Compound & System & Method & Remark & Lowest eigenvalue of ε(0) & Median eigenvalue of the static permittivity tensor ε$_s$ & Maximum static dielectric eigenvalue ε$_{max}$ \\
\hline
perovskite (BaTiO$_3$)_8 containing 4 substitutional Zr at Ti positions & one quasi-random cell, stress-free, space group Cc, pseudocubic axes a ≤ b ≤ c, single domain at 0 K and fixed strain & DFT-LDA & the same calculation in r2SCAN+rVV10 missed its lab check; the cell is polar, so this may be a frozen ferroelectric's response & 68.7 & 82.1 & 89.1 \\
rutile TiO2 with 1 Sc for Ti and 1 Ta for Ti in 8 formula units & lowest arrangement found, stress-free, space group Cm, the ideal rutile cell's axes a ≤ b, single domain at 0 K and fixed strain & r2SCAN+rVV10 with PBEsol's Born charges and ε∞ & this method missed its lab check; a very soft mode makes the permittivity uncertain along one axis; functionals give different space groups; the cell is polar, so this may be a frozen ferroelectric's response; undoped rutile TiO2 comes out much too soft & 118 & 150 & 920 \\
rutile-phase TiO$_2$ with 1 magnesium substituted for titanium and 1 interstitial magnesium for every 16 formula units & lowest arrangement found, stress-free, space group Cm, the ideal rutile cell's axes a ≤ b, single domain at 0 K and fixed strain & DFT-LDA & the same calculation in r2SCAN+rVV10 missed its lab check; the rutile cell can't hold a distortion that may lower it; undoped rutile TiO2 comes out much too soft & 50.2 & 73.0 & 85.9 \\
Al-doped anatase TiO$_2$ with 4 Al substituting for Ti and 2 oxygen vacancies per 12 formula units & lowest arrangement found, stress-free, space group C2/c, the ideal anatase cell's axes a ≤ b, single domain at 0 K and fixed strain & GGA-PBEsol & the same calculation in r2SCAN+rVV10 missed its lab check & 14.8 & 16.4 & 21.5 \\